NbN on nitride planes Al·Al·Al·Al·Al·Al·Al·In·Al·Al·Al·Al·Al on GaN at +0% strain, In in channel plane 3; our DFT code (PBE) (remark: planes in order from the GaN); n_s: 17.8 10¹²/cm²; minimum buckling height of the nitride planes: 0.57 Å; electron gas depth: 5.88 Å
aluminum orthoborate (AlBO3) (space group P21/c), interstitial H atom (H_i); r2SCAN meta-GGA; binding energy of an extra hydrogen atom to the host lattice: -3.67 eV; change in cell volume induced by one extra hydrogen atom: 3.0 Å3; change in the cell's net magnetic moment due to a single hydrogen interstitial: 1 μ_B
Rh3TlC (space group Pm-3m); r2SCAN meta-GGA; average volume per atom: 14 Å3/atom
ThHfTe2F4 (space group P4mm); r²SCAN+D4; mass density: 7.57 g cm⁻³; decomposition energy (negative if stable): 102 meV/atom
silicon containing 10^20.25 gallium atoms per cm³ and grown at 900 °C; VASP (PBEsol); log10 of the free hole concentration p in cm⁻³: 20.25; acceptor ionisation energy: 0.0362 eV; decimal logarithm of the compensation charge density in cm⁻³: 14.42
Mg3PN (space group Pnma), C on N's site; r²SCAN+rVV10, against HSE06's band edges; donor energy level below the bottom of the conduction band: 2.24 eV; acceptor ionization energy: 0.70 eV; energy separation between the deepest defect level and the nearest band edge: 0.70 eV
(103) WMnB surface (space group Pnma); r2SCAN meta-GGA; workfunction: 4.4 eV
Ag2HfS3 (space group Cmce); HSE06 hybrid DFT; theoretical E_g^dir: 2.28 eV; theoretical E_g^SOC: 1.95 eV
Rh2HfSn (space group Fm-3m); r2SCAN meta-GGA; mass density: 12.43 g cm⁻³; decomposition energy (negative if stable): 39 meV/atom; cohesive energy (E_coh): 5.93 eV per atom; electronic DOS g(E_F): 0.75 per eV per atom
Si: silicon with 2 O added, structure c92d69; our DFT code (PBEsol); energy change from the start: -0.40 eV
InP doped with Cd to 1×10¹³ cm⁻³ at a strain of +0.3%; VASP (r²SCAN); E_B: 45.9 meV; rms radius r_rms: 2.33 nm; freezeout temperature: 51.8 K
ordered In0.5Al0.5F2 (space group C2/c); r²SCAN+rVV10; average volume per atom: 13 Å3/atom
YPt3 (space group R-3m), interstitial H atom (H_i); r2SCAN meta-GGA; binding energy of an extra hydrogen atom to the host lattice: 0.31 eV; change in cell volume induced by one extra hydrogen atom: 3.7 Å3; change in the cell's net magnetic moment due to a single hydrogen interstitial: 0.00 μ_B
(100) YNi4In surface (space group F-43m), different cut, spin-unpolarized; r2SCAN meta-GGA; surface energy σ: 1.9 J m⁻²
SrHfO3 (space group Pnma); r²SCAN+rVV10; net magnetic moment μ: 0.0 μB/atom
ordered Mg0.8Zn0.2O (space group I4/m); evGW0 from r²SCAN; lowest direct quasiparticle bandgap at the evGW₀ level: 7.25 eV
NiAl3 (space group Pnma); r2SCAN meta-GGA; formation energy per atom: -0.4 eV per atom; vs experimental value: formation enthalpy = -36 kcal/mol (orthorhombic, 298 K)
(201) Ac3PtGe2 surface (space group Pnma); r2SCAN meta-GGA; surface energy σ: 0.8 J m⁻²
(101) Pd2ZnH2 surface (space group I4/mmm); DFT (PBE); surface energy σ: 0.8 J m⁻²
RbLiWO4 (space group I-4); r2SCAN meta-GGA; formation energy per atom: -2.4 eV per atom
Cs3CaCl5 (space group I4/mcm); HSE06 hybrid DFT; theoretical energy gap: 5.5 eV
alpha-BiBO; HSE06 hybrid DFT; theoretical E_g^dir: 5.85 eV
(10-10) 2H-silicon carbide surface (space group P63mc); band alignment in G0W0 (on r²SCAN's bands); IP (G0W0): 6.69 eV; EA (G0W0, most stable surface): 3.19 eV; vs experimental value: SiC (4H, P63mc): electron affinity = 3.1 eV; SiC (phase not stated): ionisation energy = 6.46 eV (p-type; sum of electron affinity and band gap)
(311) ZB indium(III) arsenide surface; r²SCAN+rVV10; surface energy σ: 0.8 J m⁻²; vs experimental value: InAs (F-43m): surface energy = 0.43 J/m² (single crystal, (110) face, indentation)